1. amorphous In-Ga-Zn-O (In:Ga:Zn = 1:4:1), O atom (bonded to 2 In, 1 Ga and 1 Zn; 3.46 Å from the defect) at an O vacancy holding one H (charge +1; as H on metal; the missing O was bonded to 2 Ga and 1 Zn; nearest metals Ga at 1.9 Å, Ga at 1.9 Å, Zn at 2.3 Å, Zn at 3.6 Å and Zn at 3.7 Å): HSE06 on r2SCAN geometries (remark: such values missed their lab check; a learned potential made the glass) ¹⁷O quadrupolar coupling constant C_Q 3.22 MHz
2. alpha-Al2O3 in R-3c, Si on Al's site next to Zn on Al's site, charge +1, spin 1/2, about C1 symmetry, nucleus: Al with 6 O at 1.85 to 1.97 Å, 1.86 Å from the atom with the most spin: DD-PBE0 on HSE06 geometries (remark: the isotropic part lacks core polarization) ²⁷Al Fermi contact coupling A_iso -11.8 MHz, ²⁷Al anisotropic hyperfine constant b (A∥ = a + 2b) -0.42 MHz
3. monoclinic HfO2 in P21/c, C on O's site next to a vacancy of O, on the O site with 4 Hf neighbours at a mean 2.20 Å and the O site with 3 Hf neighbours at a mean 2.08 Å, net spin 1 μB at charge -1 and 0 μB at charge -2, in a metastable form at charge -2: HISS (remark: the host also self-traps holes; such values missed their lab check) vertical photoluminescence energy for hole capture at charge -2 4.60 eV
4. initially bare Ge(100), with buckled dimers (p(2×2)), after adsorbing 3.1 S per nm², removal of one surface atom as Ge(g), 1.28 nm² cell: r2SCAN+rVV10 (remark: not checked against measurements; a rebuilt layer, which a real surface needn't reach; an upper bound) minimum removal energy over the sites sampled, any ligands coming from the surface 4.99 eV
5. wurtzite GaN in #186, As-B pair (As_N–B_Ga), total magnetization (μB): 1 for q = +1, 0 for q = 0: r2SCAN (remark: such energies were too low in their lab check) Eem for electron capture at q = +1 (vertical, if radiative) 1.59 eV, vertical optical ionization energy, hole to the valence band, initial charge state +1 0.77 eV
6. aqueous cleavage of the Si-O bond of Si(OH)-O at a corner of the cube Si8O12, whose other corners bear H (a cluster model of SiO2) by acid hydrolysis with H3O⁺, associative attack at 1 molar etchant, with 3 more water molecules included explicitly: B3LYP-D4/C-PCM (remark: this method missed its lab check; probably too high, as the hydronium must stay beside the bond) increase in Gibbs energy at 25 °C across the pair of points setting the barrier in ωB97M-V 103.3 kJ/mol
7. bare Al(111), ordered monolayer of the phosphonic acid C2H7O3P (R-PO(OH)2 → RPO3H* + ½ H2, R = ethyl), 3.63 molecules per nm², 1 per cell: BEEF-vdW on rev-vdW-DF2 geometries (remark: not checked against measurements; a thicker slab binds a little more weakly) energy change per molecule on reaction of the gas with the uncoated surface (negative if energy is released) -2.36 eV
8. HfSiO4 in I41/amd, interstitial Au, in the lowest form on its migration path: PBEsol (remark: a rival form or path lies close; not checked against measurements) P_min (q = -1, EF at VBM), lowest principal value of the elastic dipole tensor Pij (P > 0 for expansion) 14.4 eV, P2 (principal elastic dipole components ordered P1 ≤ P2 ≤ P3, positive = expansive), q = -1, EF = E_VBM 20.5 eV, elastic dipole tensor, max. principal value (q = -1, EF at VBM, > 0 for expansion) 23.7 eV
9. O-deficient, Ba-doped monoclinic Hf0.5Zr0.5O2 (P21/c), 3.12% of cation sites holding Ba and 1.56% of O sites empty for charge neutrality, epitaxially strained to the (111) plane of the polar phase at +1% biaxial strain, in its own lowest-energy orientation, single Zr16Hf15BaO63 SQS: LDA (remark: not checked against measurements) energy referenced to the polar Pca21 film 25.0 meV per formula unit
10. amorphous Ga2O3, O vacancy (charge 0): r2SCAN (remark: not checked against measurements; a learned potential made the glass; with the core hole its sign may differ; some sites include a lasting rearrangement of the glass) initial-state O 1s ⟨EB(with defect) − EB(without defect)⟩ over the same O atoms within 4 Å of the defect (average of 33 sites) 0.01 eV, initial-state O 1s core-level shift (CLS) in binding energy, averaged over O within a 4 Å radius of the defect versus the same atoms in the pristine host, lowest among 33 defect sites -0.22 eV, defect-induced change in the average initial-state 1s binding energy of the same oxygen atoms within 4 Å of the defect (maximum across 33 sites) 0.15 eV, spread (1σ) of the initial-state O 1s BE shift among 33 sites, each the average over O atoms within 4 Å of the defect, relative to the same atoms in the defect-free structure 0.09 eV
11. initially unpassivated platinum (111) surface with bromine adsorbed to an areal density of 5.0 atoms/nm², cell area 0.80 nm²: r2SCAN+rVV10 (remark: from a provisional projection; r2SCAN+rVV10's magnetism here may be an artefact) avg. Br-Pt ICOHP (fcc hollow, added Br bonded to 3 Pt) -1.45 eV, average order of the Br–Pt bonds as given by ICOBI for added bromine occupying an fcc hollow and attached to 3 Pt 0.23
12. perovskite SrZrO3:In,Ta (1 In_Zr + 1 Ta_Zr per 8 f.u.), most stable configuration found, fully relaxed, P-1 symmetry, pseudocubic a ≤ b ≤ c: PBEsol (remark: the same calculation in PBEsol on the r2SCAN+rVV10 structure missed its lab check) ε∞ along a 4.62, relative permittivity at optical frequencies for E ∥ b 4.65, optical dielectric constant along the c axis 4.66
13. bare Ru(0001) surface, ordered monolayer of the phosphonic acid C6H6F9O3P (R-PO(OH)2 → RPO3H* + ½ H2, R = 1H,1H,2H,2H-perfluorohexyl), 2.27 molecules/nm², 1 per cell: r2SCAN+rVV10 on rev-vdW-DF2 geometries (remark: not checked against measurements) energy change per molecule on reaction of the gas with the uncoated surface (negative if energy is released) -2.33 eV, substrate work function before coating 5.16 eV
14. initially unpassivated palladium (111) surface with bromine adsorbed to an areal density of 7.6 atoms/nm², reaction 1/2 Br2(g) → Br(surface), cell area 0.79 nm²: rev-vdW-DF2//r2SCAN+rVV10 (remark: r2SCAN+rVV10 missed its lab check; a rebuilt layer, which a real surface needn't reach; its electronic state is in doubt; r2SCAN+rVV10's magnetism here may be an artefact) mean reaction energy between zero coverage and this coverage -1.35 eV, ΔEr averaged over the coverage interval starting at 5.1 nm⁻² and ending at this coverage -0.45 eV
15. reaction Ni(CH2CHCH2)(Cp)* → Ni(CH2CCH2)(Cp)* + H* on Si-terminated NiSi2(111) precovered with 5.2 CH3 per nm², A = 1.15 nm²: RPBE//rev-vdW-DF2 (remark: DFT didn't follow the whole path) ETS relative to the gas-phase reactant 3.36 eV
16. an extra Rh atom in amorphous MgSiO3, charge 0, mean over cells' lowest sites: DD-PBE0 on r2SCAN geometries (remark: not checked against measurements; a learned potential made the glass; the glass settled further in some cells) insertion energy relative to an isolated Rh atom -1.36 eV
17. gaseous AlH(CF3), name: hydrido(trifluoromethyl)aluminium: binary-encounter-Bethe (BEB) theory on G0W0 levels//ωB97X-D3(BJ) (remark: not checked against measurements) energy of the electron-impact ionisation cross-section maximum 91 eV
18. FSG (SiOF) with 7 at.% F (modeled as Si36F8O68), reaction Si-F + H2S → Si-SH + HF of one molecule with one Si-F bond, at one 1.58 Å bond picked for a low transition state and for a low product, with the attacked Si bonded to 1 F and 3 O, and the leaving F to 1 Si: PBE0-D3(BJ) on r2SCAN+rVV10 geometries (remark: not checked against measurements; the glass is a bond-switching model) relative energy ΔE of the reactant complex (free gas + empty glass = 0) -0.42 eV
19. TiN(111), with a full layer of O in the places of the next N, band of the symmetric Ti-O stretch of O bonded to three Ti (the lower in wavenumber of 2 such; 11 modes per cell), simulation cell of 0.9 nm²: PBEsol (remark: an idealized termination) average bond length for the stretching mode 1.958 Å
20. thermal CoSi2 ALD (substrate: Co/Si-terminated CoSi2(110), pulse order: Co(TMEDA)Cl2, SiCl4, H2), doses: 10 Pa for 2 s then 100 Pa for 10 s then 100 Pa for 10 s, with 5 s purges, tmeda: tetramethylethylenediamine: a mean-field microkinetic model on r2SCAN+rVV10//rev-vdW-DF2 (worse than guessing on published processes) (remark: this model missed its lab check; growth from the precursor alone may be false; the model has no sink for the precursor's carbon, so any that stays limits growth; self-limited growth, off the film's composition) net growth per cycle (GPC) of Co at 300 °C 0.21 atoms/nm², net growth per cycle (GPC) of Si at 300 °C 0.20 atoms/nm², net growth per cycle (GPC) of Co at 400 °C 0.41 atoms/nm², net growth per cycle (GPC) of Si at 400 °C 0.24 atoms/nm²
21. free-standing single-layer hexagonal BN, one impact of a neutral 25 eV Kr atom, incident along the normal, aimed at a point 0.1 Å from the highest B atom, on a line that passes 0.10 Å from B at the top and 1.38 Å from N at the top, slab at 0 K, at the moment of the greatest force on the projectile: PBEsol on r2SCAN geometries (remark: not checked against measurements; one trajectory, not a mean) potential energy relative to the slab at rest and the projectile at infinity 9.11 eV
22. Hf in P63/mmc, Si migration by the vacancy mechanism, on Hf's site, paired with a vacancy of Hf: r2SCAN (remark: not checked against measurements) migration energy in the (001) plane 1.05 eV, upper bound on the migration barrier for three-dimensional diffusion 1.23 eV, energy of the highest solute–vacancy exchange transition state above the lowest-energy solute–vacancy pair 1.05 eV, impurity–vacancy binding energy (positive if attractive) 0.14 eV
23. CH3CH(CH2)CH3-precovered (3.6 nm⁻²), Al-terminated Al3Ta(110) with adsorbed TaI5, A = 1.4 nm²: rev-vdW-DF2 (remark: a rough estimate, and no saddle) energy barrier for the molecule to penetrate the adlayer, relative to the gas phase 1.62 eV
24. the reactant complex of the gas-phase insertion HfI4 + SiHCl → Hf(SiHClI)I3, singlet: ωB97M-V//ωB97X-D3(BJ) (remark: not checked against measurements) H_rel (298 K, separated reactants as zero) -73.6 kJ/mol
25. reactant complex of the gas-phase ligand exchange V(N(CH3)2)4 + AlCl3 → V(N(CH3)2)3Cl + Al(N(CH3)2)Cl2, doublet spin state: ωB97X-D3(BJ) Al-N internuclear distance for the bond formed in going from reactants to products 1.93 Å, Al-N MBO (bond formed on reaction) 0.65
26. homogeneous gas reaction in which SiCl(CH3)3 and GeH4 swap ligands to yield SiHCl(CH3)2 and GeH3CH3: ωB97X-D3(BJ) ΔS‡(298 K, 1 bar) relative to separated reactants on the singlet surface -152.6 J/(mol K), zero-point energy of the singlet transition state relative to the separated reactants 9.7 kJ/mol
27. H2 on Ir(111) at an initial Cp coverage of 1.2 nm⁻², A = 1.61 nm²: RPBE//rev-vdW-DF2 (remark: the same calculation in rev-vdW-DF2 missed its lab check on clean surfaces) adsorption energy, with more negative values meaning stronger binding 0.01 eV
28. initially bare Rh(111), after adsorbing 4.0 Cl per nm², 0.75 nm² cell: r2SCAN+rVV10 (remark: r2SCAN+rVV10's magnetism here may be an artefact) mean Bader charge before modification of surface Rh bonded to 1 Cl of the added atoms -0.05 e, ⟨q_Bader⟩ after modification, surface Rh coordinated by 1 added Cl 0.09 e, average backbond length to Rh before the modification for surface Rh bound to 1 of the added Cl (intact backbonds only) 2.668 Å, dbb(Rh–Rh), mean over intact back bonds, after modification, surface Rh bonded to 1 added Cl 2.673 Å
29. gaseous Sb(NEtMe)2(OH), name: bis(ethylmethylamido)(hydroxo)antimony: binary-encounter-Bethe (BEB) theory on G0W0 levels//ωB97X-D3(BJ) (remark: not checked against measurements) ⟨σ_ion v⟩ for Maxwellian electrons at kT_e = 2 eV 9.7e-16 m³/s, ⟨σ_ion v⟩ for Maxwellian electrons at kT_e = 3 eV 6.8e-15 m³/s, ⟨σ_ion v⟩ for Maxwellian electrons at kT_e = 5 eV 4.1e-14 m³/s, ⟨σ_ion v⟩ for Maxwellian electrons at kT_e = 10 eV 2.1e-13 m³/s
30. Zr_Al defect 4.1 Å beneath the Al/Co-terminated (110) surface of CoAl: RPBE on rescaled rev-vdW-DF2 geometries (remark: the same calculation in rev-vdW-DF2 missed its lab check on pure metals) E_sub (Zr replacing Al, solid Zr and Al as references) 0.87 eV
31. C on O's site near the interface of amorphous HfO2 on amorphous InGaZnO4, 0.9 Å into the amorphous InGaZnO4 from interface 1: HISS (remark: one site in one model; a metastable level in HSE06; the glass itself may hold the carrier; includes a wider rearrangement of the stack; the same calculation in HSE06 missed its lab check) thermodynamic charge-state transition energy (+3/+2) measured from the valence band top of amorphous InGaZnO4 3.15 eV, thermodynamic charge-state transition energy (+1/0) measured from the valence band top of amorphous InGaZnO4 3.55 eV
32. bare 4H-polytype SiC(11-20), surface C atom (bonded to 3 Si, and to C of the adsorbate; level with the adsorbate-free surface's top heavy atom) beside intact adsorbed pyridine, 0.93 nm⁻² coverage: r2SCAN+rVV10 shortest C–Si bond length 1.84 Å, longest C–Si bond 1.91 Å, C–C bond length to the adsorbate 1.61 Å